Within ωB97M-V/SMD//B3LYP-D4, the second transition state in the aqueous oxidation of the Si-Sb bond of SiH2(OH)-SbH2 (a cluster model of antimony-doped silicon) by peracetic acid (3 further explicit waters, etchant at 1 mol/L, multistep oxidation; at this point: Sb-O forms, Si-Sb breaks, O-O breaks and 2 H transfers) is found to have a WBI of the Si–Sb bond to the leaving group of 0.77, an intrinsic atomic orbital (IAO) charge on the Si center of 0.95 e and a leaving-antimony IAO charge of 0.10 e.